Simulation summary

Within r2SCAN, ZnNaCs2F6 (space group Fm-3m, cubic) is found to have a volume of 16 Å^3/atom.